Task: estimate the LAK on r²SCAN geometries result for an O atom (bonded to 1 In, 1 Ga and 1 Zn at 1.82 to 2.08 Å) in amorphous In-Ga-Zn-O (In:Ga:Zn = 1:4:1) (melt-quench model no. 8, without defects) (remark: such values missed their lab check; a learned potential made the glass).
Answer: ¹⁷O NMR quadrupolar coupling parameter C_Q 4.51 MHz

Q: What does PBE0-D3(BJ)/SMD//B3LYP-D4 give for the aqueous cleavage of the Si-N bond of Si(SiH3)3-NHSiH3 (a cluster model of silicon-rich nitride) by water (direct reaction in pure water with no adduct, 3 more waters included explicitly, alternative to the lowest route found) (remark: this method missed its lab check; ωB97M-V's Si-N barriers are far below those from measured etch rates)?
A: The Gibbs free energy of activation ΔG‡ at 25 °C for the greatest climb from the reactants or any previously reached minimum is 93.6 kJ mol⁻¹.

Q: What does LAK on r²SCAN geometries give for an O atom (bonded to 3 In and 1 Ga; 3.41 Å from the defect) at interstitial H (charge -1; as a hydroxyl; nearest metals In at 2.5 Å, In at 2.5 Å, In at 2.8 Å, In at 3.0 Å and In at 3.3 Å) in amorphous InGaO_x (In/Ga = 3/1) (remark: such values missed their lab check; a learned potential made the glass; it may ionize in a larger cell; metals trap two of the electrons, and in HSE06 such forms are almost never as stable as charge +1; includes a lasting rearrangement of the glass)?
A: The ¹⁷O NMR quadrupolar coupling parameter C_Q is 2.27 MHz.

Task: estimate the BEEF-vdW on rev-vdW-DF2 geometries result for an ordered monolayer of the carboxylic acid C13H10O2 (R-COOH → RCOO* + ½ H2, R = biphenyl-4-yl) on adsorbate-free Cu(100) surface (molecules packed at 5.26 per nm², 2 to a cell) (remark: this kind of calculation missed its lab check; such changes were mostly too negative).
Answer: work function change upon coating -1.19 eV

Q: What does r²SCAN+rVV10 give for the reaction AsH2* → AsH* + H* (decomposition of an adsorbed fragment; the group's H moves to a surface P atom that is three or more bonds from its site, and its As atom bonds to a surface P atom that is three or more bonds from its site) at two bonded surface atoms (Ga-AsH2 and P-H) on otherwise pristine GaP(110) surface (lateral cell size 1.25 nm²)?
A: The new H-P bond length in the product is 1.42 Å and the new As-P bond length in the product is 2.82 Å.

Q: What does hybrid DFT (HSE06) give for Y substituting for Al paired with Zr substituting for Al (YAl–ZrAl) in alpha-aluminum(III) oxide (charge -1, spin 1, about C1 symmetry, nucleus: O with 3 Al at 1.82 to 2.06 Å and 1 Y at 2.23 Å, 3.34 Å from the atom with the most spin)?
A: The local p-channel spin population (PAW-sphere projection) is 0.010 electrons.

Q: What does optB88-vdW on rev-vdW-DF2 geometries give for an ordered monolayer of the phosphonic acid C6H2F5O3P (R-PO(OH)2 → RPO3H* + ½ H2, R = pentafluorophenyl) on bare Au(111) (3.92 molecules per nm², 2 per cell) (remark: not checked against measurements; noisy by about 0.05 eV; without the herringbone reconstruction)?
A: The work function of the bare surface is 5.51 eV.

Q: What does r²SCAN+rVV10 give for the band of the Ge-H stretch of GeH bonded to three Si (one mode per cell) at the reacting site after the step O-H* + SiMe3(NMe2) → O-SiMe3* + HNMe2 on Si<sub>0.5</sub>Ge<sub>0.5</sub>(100) with each dimer bearing OH at its Si end and H at its Ge end, on alternating sides from dimer to dimer along the row (A<sub>cell</sub> = 1.2 nm²) (remark: one random arrangement of the alloy; the product may have lower forms)?
A: The average bond length for the stretching mode is 1.537 Å and the longitudinal interatomic force constant (Cartesian IFC) of the bond is 15.2 eV/Å².

Task: estimate the HSE06-D3(BJ)//r²SCAN+rVV10 result for the reaction O-H* + O-Al(OH)2* → (O)2Al(OH)* + H2O (condensation; following O-H* + AlMe3 → O-AlMe2* + CH4 and then O-AlMe2* + H2O → O-AlMe(OH)* + CH4 and then O-AlMe(OH)* + H2O → O-Al(OH)2* + CH4; the grafted Al is bonded to one O and one OH of the surface) on a-SiO<sub>2</sub> surface with an areal OH density of 4.1 × 10¹⁴ cm⁻² (lateral cell size 1.45 nm²) (remark: one patch of a glass that a learned potential made).
Answer: calculated E<sub>gap</sub> (thin slab, incl. surface states, before reaction) 6.89 eV, pre-reaction HOMO level of the slab relative to E<sub>vac</sub> -8.81 eV, slab ε<sub>LUMO</sub> referenced to the vacuum level (before reaction) -1.92 eV, calculated thin-slab band gap with surface states for the activated complex 7.19 eV, calculated electronic gap of the thin slab model with its surface states following the reaction and release of any volatile product 6.93 eV and highest occupied orbital energy E<sub>HOMO</sub> of the reacted slab (vacuum level at zero, any gaseous product desorbed) -8.82 eV

Task: estimate the DFT (r2SCAN) result for the 11 O atoms (those within 4 Å of the defect) at interstitial H (charge -1; as H on metal; nearest metals Ga at 1.5 Å, Ga at 2.6 Å, Ga at 2.8 Å, Ga at 3.4 Å and Zn at 3.4 Å) in amorphous In-Ga-Zn oxide (In:Ga:Zn = 1:2:1) (remark: not checked against measurements; a learned potential made the glass; usually not the lowest form at this charge; includes a lasting rearrangement of the glass; without the cell's charged background, about 0.2 eV higher per unit of positive charge).
Answer: mean O 1s binding energy shift in the initial-state approximation, relative to the same atoms without the defect 0.06 eV

Q: What does r²SCAN+rVV10 give for the band of the bend of PH bonded to Ga, In and P (the higher in wavenumber of 2 such; one mode per cell) at the reacting site before the step Zn(CH3)2(g) + H* → ZnCH3* + CH4(g) (at a surface P atom; with one H on each dimer) on In<sub>0.5</sub>Ga<sub>0.5</sub>P(001)-(2×2):H (A<sub>cell</sub> = 1.3 nm²)?
A: The harmonic vibrational frequency is 753 1/cm and the vibrational wavenumber in the harmonic approximation with hydrogen exchanged for deuterium is 544 1/cm.

Task: estimate the DFT (r2SCAN) result for one Cl atom replacing one O atom in amorphous Ga-Zn oxide (Ga:Zn atomic ratio 1:2) (remark: a learned potential made the glass; not checked against measurements).
Answer: standard deviation over sites of the Fermi level, counted upwards from the conduction band minimum, at which the ion takes two electrons and parts into a neutral O vacancy and a distant ion (charge +1) 0.18 eV

Task: estimate the r²SCAN+rVV10//rev-vdW-DF2 result for SiHI<sub>2</sub>* → SiHI* + I* on Si-terminated HfSi(210) (b < c < a) (remark: the same calculation in rev-vdW-DF2 missed its lab check; an adsorbate has partly split).
Answer: reaction barrier measured from the adsorbed reactant 0.09 eV

Q: What does RPBE//r²SCAN+rVV10 give for the etch reaction ScF3(s) + 2 PEt3(g) → ScF3(PEt3)2(g) of bulk solid ScF<sub>3</sub> (Pm-3m) (remark: only r2SCAN+rVV10 has a lab check's verdict)?
A: The energy of the overall reaction per atom removed is 0.93 eV.

Task: estimate the HSE06 ΔSCF on r²SCAN+rVV10 geometries result for a C atom (bonded to 3 H and Si; one of 6 alike) of intact adsorbed SiMe3(NHSiMe3) on pristine p(2×2)-reconstructed Ge(100) with buckled dimers (adsorbate coverage of 0.78 per nm²) (remark: not checked against measurements).
Answer: core-level C 1s binding-energy shift (relative to C bonded to 3 H and Si in gaseous SiMe3(NHSiMe3)) -0.17 eV

Task: estimate the DFT (r2SCAN) result for an O atom (bonded to 4 Zn; 3.55 Å from the defect) at an O vacancy (charge 0; the missing O was bonded to 3 In and 1 Zn; nearest metals In at 2.2 Å, In at 2.3 Å, Zn at 2.4 Å, Zn at 3.2 Å and Zn at 3.2 Å) in amorphous In-Ga-Zn-O (In:Ga:Zn = 2:1:3) (remark: not checked against measurements; a learned potential made the glass; it may ionize in a larger cell; includes a lasting rearrangement of the glass; with the core hole its sign may differ).
Answer: initial-state ΔBE(O 1s) vs. the O mean in the defect-free film 0.05 eV and initial-state oxygen 1s core-electron binding energy minus that of the same atom without the defect 0.10 eV